Computed values

Within r2SCAN meta-GGA, LiAg16Hg6RuSi8O32 (P1, #1) (remark: the magnetic order is undecided) is found to have a magnetic moment of 0.0 μB/atom.
Sc2WO6 (P42/mnm, #136) was studied in r2SCAN+U, where its magnetic moment equals 0.0 μB/atom.
Na3Ga3SiSe8 (P4/nbm) was studied in r2SCAN meta-GGA, where its magnetic moment equals 0.0 μB/atom.
Ti8B16H (P3m1) was studied in r2SCAN meta-GGA, where its magnetic moment equals 0.0 μB/atom.
Within optB88-vdW, Ta4S (P4/nmm, #129) is found to have a magnetic moment of 0.0 μB/atom.
PbSn3(PO4)4 (P21, #4) was studied in GGA-PBEsol, where its magnetic moment equals 0.0 μB/atom.
ordered Hg0.2Cd0.8O (I4/m, #87) was studied in r2SCAN meta-GGA, where its magnetic moment equals 0.0 μB/atom.
RbCa2Th2Ti4VO16 (C2/c) was studied in r2SCAN meta-GGA, where its magnetic moment equals 0.0 μB/atom.
Within r2SCAN+rVV10, Ca3GeSe3S (P21) is found to have a magnetic moment of 0.0 μB/atom.
UNi2P2 (I4/mmm) was studied in r2SCAN meta-GGA, where its magnetic moment equals 0.0 μB/atom.
YSn4Te2 (P-3m1, #164) was studied in r2SCAN meta-GGA, where its magnetic moment equals 0.0 μB/atom.
Within r2SCAN+rVV10, SnIrTe (P21/c) is found to have a magnetic moment of 0.0 μB/atom.
Y2MgCd3As2Se4 (Pm) was studied in r2SCAN+rVV10, where its magnetic moment equals 0.0 μB/atom.
Within r2SCAN+U, Cu2Mn4Ta4O15 (R-3c, #167) is found to have a magnetic moment of 0.0 μB/atom.
Within r2SCAN+rVV10, HfZr4Ti2TcSe16 (C2/m, #12) (remark: the magnetic order is undecided) is found to have a magnetic moment of 0.1 μB/atom.
Hf6Pd16Ge7 (Fm-3m, #225) was studied in DFT-LDA, where its magnetic moment equals 0.0 μB/atom.
Within r2SCAN+rVV10, TaNi5PoSe (Cmcm) is found to have a magnetic moment of 0.0 μB/atom.
Within r2SCAN meta-GGA, Mg5Ag9 (Pmma, #51) is found to have a magnetic moment of 0.0 μB/atom.
ZrSe (I41md, #109) was studied in r2SCAN+rVV10, where its magnetic moment equals 0.0 μB/atom.
Within r2SCAN+U, Sr4HfV3O12 (Im-3m, #229) is found to have a magnetic moment of 0.1 μB/atom.
Within r2SCAN meta-GGA, EuUS2 (P4/nmm, #129) is found to have a magnetic moment of 0.0 μB/atom.
CdIn2SiN4 (Pmn21, #31) was studied in r2SCAN meta-GGA, where its magnetic moment equals 0.0 μB/atom.
Within HSEsol, KCu15InGa8Al7Te32 (P1, #1) is found to have a magnetic moment of 0.0 μB/atom.
Within r2SCAN meta-GGA, WP8O14 (R-3m, #166) is found to have a magnetic moment of 0.0 μB/atom.
HgO (mercury(II) oxide) (P3121, #152) was studied in HSE06 hybrid DFT, where its magnetic moment equals 0.0 μB/atom.
Within HSE06+D3, Li4Sr2BiSbI2 (R3m, #160) is found to have a magnetic moment of 0.0 μB/atom.
Sr3Be2ZnSi3 (Cmcm) was studied in r2SCAN meta-GGA, where its magnetic moment equals 0.0 μB/atom.
Within r2SCAN meta-GGA, BeB12H12 (R-3) is found to have a magnetic moment of 0.0 μB/atom.
Within r2SCAN meta-GGA, (NH4)3Zn5In2F15 (C2, #5) is found to have a magnetic moment of 0.0 μB/atom.
AuBi (Cmcm, #63) was studied in r2SCAN meta-GGA, where its magnetic moment equals 0.0 μB/atom.
BaPtAs2 (Cmcm, #63) was studied in r2SCAN meta-GGA, where its magnetic moment equals 0.0 μB/atom.
Within r2SCANh, Cu16B15PS32 (P-4, #81) is found to have a magnetic moment of 0.0 μB/atom.